Task: estimate the PBE0-D3(BJ)//ωB97X-D3(BJ) result for the gas-phase dissociative electron attachment e⁻ + MoO2Cl(NMe2) → MoO2(NMe2) + Cl⁻ (remark: not checked against measurements).
Answer: thermochemical threshold at 0 K 0.82 eV

Task: estimate the PBEsol (partly with r2SCAN force constants) + T-matrix and Boltzmann transport result for interstitial Li in ZnInGaO4 (R3m) (ordered model, charge +1, no free-carrier scattering, 1e20 defects/cm³, averaged over directions) (remark: the same calculation in r2SCAN missed its lab check on dopants that give free carriers; the defect's scattering is probably a little low; the real, disordered material conducts heat much less well; probably a little high, from the phonon mesh).
Answer: reduction in lattice thermal conductivity at room temperature 12 % and excess thermal resistivity at room temperature 5.8 m K/kW

Q: What does HSE06 on r2SCAN+rVV10 geometries give for polar orthorhombic (Pca21) Hf0.5Zr0.5O2 with Ga on 6.25% of the cation sites and compensating vacancies on 1.56% of the O sites ((111) film at +2% biaxial strain, one quasi-random Hf15Zr15Ga2O63 cell, lowest unconstrained path found for polarization reversal in 32 formula units) (remark: not checked against measurements; its saddle is one of uniform reversal)?
A: The transition-state energy for polarization switching, relative to the initial polar state is 22.3 meV per formula unit.

Task: estimate the rev-vdW-DF2 result for substitutional P at a lattice site 3.4 Å below the ferromagnetic Ni(100) surface (remark: this method missed its lab check on pure metals).
Answer: formation energy of substitutional P on the Ni site relative to PH3(g) − 3/2 H2(g) and ferromagnetic Ni(s) -1.29 eV and ΔE_seg (this site minus the equivalent site at 5.2 Å depth) 0.02 eV

Task: estimate the r²SCAN result for Cl at the Σ7 (321)[-111] symmetric tilt grain boundary in fcc Rh (substituting for Rh, 1.23 solute atoms per nm²).
Answer: minimum Cl-Rh internuclear distance 2.36 Å, net atomic charge of the Cl solute from Bader analysis -0.41 e and change in grain boundary normal expansion with respect to the clean boundary 0.04 Å

Q: What does transition-state theory on r2SCAN+rVV10 give for the reaction RuO4 → RuO3* + O* at a full inhibitor layer of acetylacetone (enol) (bound by Hacac → C5H7O2* + ½ H2; 2.5 per nm²), less one molecule per cell, on bare Ru(0001) (1.57 nm² cell, gas at 10 Pa) (remark: not checked against measurements; other bonds change too; with estimated vibrations)?
A: The base-10 logarithm of the per-site net rate in s⁻¹ at 150 °C, assuming no competing reactions is 4.3, the base-10 logarithm of the per-site net rate in s⁻¹ at 250 °C, assuming no competing reactions is 4.3 and the base-10 logarithm of the per-site net rate in s⁻¹ at 350 °C, assuming no competing reactions is 4.2.

Q: What does r2SCAN+rVV10 give for La/F co-doped Hf0.5Zr0.5O2 (antipolar o-phase, Pbca, 6.25% La on cation sites, 3.12% F on anion sites) (relaxed lattice parameters and positions (zero stress), one Hf15Zr15La2O62F2 SQS, no configurational averaging) (remark: not checked against measurements)?
A: The shortest axis of the pseudocubic unit cell is 5.062 Å, the intermediate edge length of the pseudocubic cell is 5.117 Å and the maximum pseudocubic lattice parameter is 5.264 Å.

Q: What does transition-state theory on HSE06-D3(BJ)//r2SCAN+rVV10 give for the etch step (*O)SiF3 + HF(g) → *OH + SiF4(g) (HF breaking the last Si-O back bond, with a neighbouring group of the surface as the proton's relay; once the site has reacted with 2 HF) on amorphous SiO2 surface with 4.1 OH nm⁻² (one Si at the site coordinated before the step to F at 1.56, 1.57 and 1.57 Å and O at 1.60 Å, 1.45 nm² simulation cell) (remark: r2SCAN+rVV10 missed its lab check on barriers; a lower path may exist; one patch of a glass that a learned potential made; one site of one small amorphous model; the surface is metastable, as it has a lower form)?
A: The base-10 logarithm of the forward rate per unoccupied site in s⁻¹, from the gas at 1 Torr, 25 °C is -3.0, the base-10 logarithm of the forward rate per unoccupied site in s⁻¹, from the gas at 1 Torr, 250 °C is -1.1, the base-10 logarithm of the forward rate per unoccupied site in s⁻¹, from the gas at 1 Torr, 600 °C is -0.1, the log10 of the surface reaction rate constant in s⁻¹ at 25 °C, from the adsorbed state is -2.0, the log10 of the surface reaction rate constant in s⁻¹ at 250 °C, from the adsorbed state is 3.7 and the log10 of the surface reaction rate constant in s⁻¹ at 600 °C, from the adsorbed state is 6.7.

Q: What does optB88-vdW//r2SCAN+rVV10 give for bis(ethylcyclopentadienyl)ruthenium adsorbed on a full inhibitor layer of trichloro(propyl)silane (bound by Si(nPr)Cl3 → SiC3H7Cl2* + Cl*; 1.7 per nm²), less one molecule per cell, on bare (100) face of TiN (simulation cell cross-section 1.78 nm²) (remark: not checked against measurements)?
A: The adsorption energy for molecular (undissociated) adsorption, negative if favorable is -1.78 eV.

Task: estimate the GGA-PBEsol result for Si-alloyed polar Pca2₁ HfO2 with Si on 3.12% of cation sites (stress-free, single Hf31SiO64 special quasirandom structure, collective polarization reversal through the Pbcm intermediate with oxygen crossing the cation planes) (remark: not checked against measurements).
Answer: transition-state energy for polarization switching, relative to the initial polar state 176.6 meV per formula unit, ΔE(reversed − initial), same dopant site occupancy 0.1 meV per formula unit and P_s along c (ΔP/2) 72.9 μC cm⁻²

Q: What does RPBE//rev-vdW-DF2 give for the elementary step MoO2Br2* → MoO2Br* + Br* on H-covered Mo(110) with 5.3 preadsorbed H atoms per nm² (cell cross-section 1.12 nm^2) (remark: it may split as it lands)?
A: The energy barrier for the surface reaction from the adsorbed initial state is 0.42 eV.

Q: What does HSE06 ΔSCF on r2SCAN geometries give for C on N's site next to Ge on Al's site in wurtzite AlN (P63mc) (charge 0, atom: Al with 3 N at 1.90 to 1.91 Å and 1 C at 1.92 Å, 1.9 Å from the defect) (remark: such values missed their lab check, which had only other elements)?
A: The ΔBE(Al 2p) vs. defect-free bulk is -0.63 eV.

Task: estimate the r²SCAN result for the Σ3 (110) twist grain boundary in fcc Cu (remark: a lower structure may exist).
Answer: minimum Cu-Cu distance 2.36 Å

Q: What does r2SCAN+rVV10 give for SiMe3(NMe2) adsorbed on hydroxylated bixbyite In2O3(111), with 3.4 bridging OH per nm² (molecularly adsorbed at 0.56 per nm²)?
A: The deformation energy of the surface is 0.26 eV, the ΔE_def of the adsorbate is 0.25 eV, the interaction term of the adsorption energy, with adsorbate and surface in their deformed geometries is -1.53 eV and the adsorption energy contribution from nonlocal vdW correlation is -0.60 eV.

Task: estimate the PBEsol on HSE06 geometries result for a vacancy of O in theta-Al2O3 (C2/m) (charge +1, spin 1/2, on the O site with 3 Al at a mean 1.83 Å, about Cs symmetry, nucleus: O with 3 Al at 1.74 to 1.89 Å, 1.74 Å from the atom with the most spin, mean of 2 alike) (remark: this charge is never the stable one).
Answer: isotropic hyperfine parameter a for ¹⁷O -26.9 MHz, ¹⁷O dipolar hyperfine coupling T (A∥ = a_iso + 2T) -5.86 MHz, eQV_zz/h at the ¹⁷O nucleus 3.76 MHz and Voronoi atomic spin population ρ 0.039 electrons

Q: What does HSE06 on r2SCAN geometries give for β-Ga2O3 (space group C2/m) doped with 9.5×10²⁰ cm⁻³ Cl substituting for 1.67% of the O (periodic array of neutral dopants, site beside 3 Ga (1 of them tetrahedral), at the undoped r2SCAN lattice, no spin-orbit coupling) (remark: not checked against measurements)?
A: The doped-to-undoped band velocity ratio at the Fermi surface, corrected for supercell band folding is 1.01, the spectral weight of the unfolded band at the Fermi surface is 98 %, the relative Cl weight in the band's Fermi-surface states is 0.9 % and the percentage contribution of the replaced atom to the undoped band at the Fermi level is 0.9 %.

Task: estimate the PBEsol ΔSCF on r2SCAN+rVV10 geometries result for a Cl atom (bonded to 3 Ir of the surface) of reacted SiMeCl3 (split into CH3Cl2Si (on Ir) and Cl (on Ir)) on uncovered (111) face of iridium (coverage 0.98 × 10¹⁴ cm⁻²) (remark: not checked against measurements; other products may be lower).
Answer: core-level Cl 2p3/2 binding-energy shift (relative to Cl bonded to Si in gaseous SiMeCl3, after adding the adsorbate-free surface's work function) -1.74 eV

Task: estimate the scalar-relativistic r2SCAN result for a neutral Ti atom interacting with a neutral Rh atom in vacuum (lowest-energy spin-unrestricted solution found).
Answer: ⟨S²⟩ at 0.25 Å 0.76, ⟨S²⟩ at 0.3 Å 0.75, ⟨S²⟩ at 0.35 Å 0.75, ⟨S²⟩ at 0.4 Å 0.76, ⟨S²⟩ at 0.45 Å 0.76 and ⟨S²⟩ at 0.5 Å 3.76

Q: What does transition-state theory on optB88-vdW//r2SCAN+rVV10 (no better than guessing on published processes) give for the initial uptake of tricarbonyl(1,3-cyclohexadiene)ruthenium with no inhibitor on bare Ru(0001) compared with β-Si3N4(0001) terminated by 6.0 OH and 6.0 NH groups per nm² (10 Pa precursor partial pressure) (remark: r2SCAN+rVV10 missed its lab check on sticking probabilities; first steps on ideal surfaces, not a film's selectivity; the limits are for a further step that takes 1 s or no time; the slab has a lower form; this approach missed its lab check on selectivity; uptake on Ru(0001) may be too high)?
A: The lower limit of log10 of the uptake rate on Ru(0001) over that on hydroxylated Si3N4 at 150 °C is 10.6, the lower limit of log10 of the uptake rate on Ru(0001) over that on hydroxylated Si3N4 at 250 °C is 9.5, the lower limit of log10 of the uptake rate on Ru(0001) over that on hydroxylated Si3N4 at 350 °C is 8.7, the log₁₀ of uptake rate on Ru(0001) over hydroxylated Si3N4 (upper limit, 150 °C) is 14.0, the log₁₀ of uptake rate on Ru(0001) over hydroxylated Si3N4 (upper limit, 250 °C) is 12.3 and the log₁₀ of uptake rate on Ru(0001) over hydroxylated Si3N4 (upper limit, 350 °C) is 11.0.

Q: What does r2SCAN+rVV10 give for HfCl4 adsorbed on the hydroxylated (-111) surface of monoclinic HfO2 carrying 2.3 terminal OH, 2.3 bridging OH and 2.3 H2O per nm² (molecularly adsorbed at 0.76 per nm²) (remark: a bond of the surface opens)?
A: The net atoms-in-molecules (Bader) charge on the adsorbate is -0.15 e and the adsorption-induced vacuum level shift is 0.98 eV.

Task: estimate the HSE06 ΔSCF on r2SCAN geometries result for the P-F pair (P_N–F_N) in alpha-GaN (charge +2, atom: P with 4 Ga at 2.18 to 2.23 Å, part of the defect) (remark: such values missed their lab check, which had only other elements).
Answer: P 2p core-level binding energy shift relative to substitutional P on the Ga site in charge state +2 -5.29 eV

Q: What does scalar-relativistic ωB97M-V give for a neutral Ge atom interacting with a neutral Ta atom in vacuum (lowest electronic state found, classical scattering, repulsive part of the potential, vs. center-of-mass energy) (remark: not checked against measurements)?
A: The momentum-transfer cross section at 100 eV is 4.58 Å², the momentum-transfer cross section at 300 eV is 2.93 Å², the momentum-transfer cross section at 1000 eV is 1.66 Å² and the momentum-transfer cross section at 3000 eV is 0.933 Å².

Q: What does HSE give for In-substituted wurtzite AlN (25% of all cation sites) with substitution limited to every second c-plane cation layer (Al36In12N48 supercell, zero stress) (remark: the same calculation in r2SCAN+rVV10 missed its lab check)?
A: The thickness coupling coefficient kt² is 4.4 %.

Q: What does HSE give for near-interface H interstitial in Si3N4/Si(001) (d = 0.3 Å into Si from interface 2, N-bonded (1) for q = +1, Si-bonded (1) for q = -1) (remark: one site in one model; this method missed its lab check)?
A: The (+1/-1) charge transition level above the Si VBM is 0.59 eV, the E_CBM(Si) − ε(+1/-1) is 0.54 eV, the +1/-1 trap level above the valence band edge of amorphous Si3N4 is 2.02 eV and the E_CBM(a-Si3N4) − ε(+1/-1) is 2.43 eV.

Task: estimate the CCSD(T)//ωB97X-D3(BJ) result for the gas-phase dissociative electron attachment e⁻ + In(OEt) → In⁻ + OEt (remark: not checked against measurements; an atom's spin-orbit lowering may be too small; a structure keeps a stray imaginary mode).
Answer: thermochemical threshold at 0 K 3.17 eV

Q: What does ωB97M-V//ωB97X-D3(BJ) give for gaseous Co(CO)(NO)(PH3) (name: carbonyl(nitrosyl)(phosphine)cobalt) (remark: not checked against measurements; spin-contaminated; not a one-electron transition, so may not be a spectrum's first strong band)?
A: The IP_vert is 7.15 eV.

Q: What does r2SCAN molecular dynamics give for one impact of a neutral 5 eV Cl atom on Si(100)-2×1 fully covered by F-Si-Si-F dimers (incident along the normal, on a line that passes 1.31 Å from Si 2.5 Å below the top and 0.63 Å from Si 3.9 Å below the top, slab at 0 K, depths below the host's highest atom, negative above it) (remark: the total energy wasn't well conserved; one trajectory, not a mean)?
A: The kinetic energy (KE) of the bombarding particle after 73.8 fs is 5.18 eV, the kinetic energy (KE) of the bombarding particle after 86.4 fs is 3.65 eV, the kinetic energy (KE) of the bombarding particle after 97.7 fs is 1.88 eV, the kinetic energy (KE) of the bombarding particle after 106.5 fs is 1.14 eV, the kinetic energy (KE) of the bombarding particle after 175.5 fs is 0.70 eV and the kinetic energy (KE) of the bombarding particle after 229.5 fs is 0.87 eV.

Q: What does detailed balance with unit sticking on r2SCAN+rVV10//rev-vdW-DF2 give for Al(C2H5)2Cp adsorbed on Al-terminated RuAl(100) (remark: the same calculation in rev-vdW-DF2 missed its lab check on binding energies)?
A: The log10 of the desorption rate constant in s⁻¹ at 200 °C is 1.0, the log10 of the desorption rate constant in s⁻¹ at 300 °C is 4.3 and the log10 of the desorption rate constant in s⁻¹ at 400 °C is 6.6.

Q: What does harmonic transition-state theory on r2SCAN+rVV10//rev-vdW-DF2 give for bond scission in SiH2I2* yielding SiH2I* + I* on Si-terminated CoSi2(111) after adsorption of an additional 16.1 Si atoms nm⁻² (cell cross-section 1.12 nm^2) (remark: the same calculation in rev-vdW-DF2 missed its lab check on clean surfaces' barriers)?
A: The lg(k_fwd/s⁻¹) at 200 °C is 8.5, the lg(k_fwd/s⁻¹) at 300 °C is 9.1, the lg(k_fwd/s⁻¹) at 400 °C is 9.6, the log10 of the reverse rate coefficient in s⁻¹ per surface site at 300 °C, for unit coverages of the reacting species is -2.0 and the log₁₀ of the surface reaction probability per collision from the gas phase at 300 °C is -3.4.

Q: What does ωB97M-V//ωB97X-D3(BJ) give for the product complex of the gas-phase ligand exchange ZrCl4 + Al(CH3)3 → Zr(CH3)Cl3 + Al(CH3)2Cl (singlet) (remark: not checked against measurements)?
A: The enthalpy minus the summed enthalpies of the isolated reactants, all at 298 K is -80.2 kJ mol⁻¹.

Task: estimate the HSE06 on r2SCAN geometries result for an extra Ru atom in amorphous Al3O3N (mean over cells' lowest sites) (remark: not checked against measurements; a learned potential made the glass).
Answer: (4+/3+) charge transition level above the VBM 0.63 eV, (3+/2+) charge transition level above the VBM 1.44 eV, (2+/+) charge transition level above the VBM 2.35 eV, (+/0) charge transition level above the VBM 3.14 eV and acceptor ionization energy (0/-) 3.82 eV

Task: estimate the GGA-PBEsol result for orthorhombic PtLu2 (Pnma, no. 62) (r²SCAN geometry, b < a < c setting).
Answer: product of bulk resistivity and electron mean free path for current along a, with constant mean free path 40.0 ×10⁻¹⁶ Ω m², b-axis ρ₀λ figure of merit in the constant-mean-free-path approximation 14.6 ×10⁻¹⁶ Ω m², ρλ along the c axis at constant λ 22.6 ×10⁻¹⁶ Ω m² and ρλ product (constant mean free path, from the direction-averaged conductivity) 21.8 ×10⁻¹⁶ Ω m²